Computed values

PBEsol on HSE06 geometries predicts that the V_Al-Si_Al complex in AlN (charge 0, spin 1, about C1 symmetry, nucleus: N with 3 Al at 1.87 to 1.89 Å, with the most spin) has an isotropic hyperfine parameter A_iso of ¹⁴N of 10.2 MHz, a dipolar hyperfine coupling T of ¹⁴N (A∥ = A_iso + 2T) of 14.8 MHz, a C_Q(¹⁴N) of 4.26 MHz and a spin-up minus spin-down electron count in the atom's Voronoi cell of 0.664 electrons.
DD-PBE0 on HSE06 geometries predicts that Al on Ga's site next to Be on Ga's site in wurtzite GaN (P63mc) (charge 0, spin 1/2, about Cs symmetry, nucleus: N with 1 Al at 1.90 Å and 3 Ga at 1.96 Å, 2.91 Å from the atom with the most spin) has an isotropic hyperfine parameter A_iso of ¹⁴N of 3.80 MHz, a dipolar hyperfine coupling T of ¹⁴N (A∥ = A_iso + 2T) of 2.51 MHz, a C_Q(¹⁴N) of -0.73 MHz and a spin-up minus spin-down electron count in the atom's Voronoi cell of 0.043 electrons.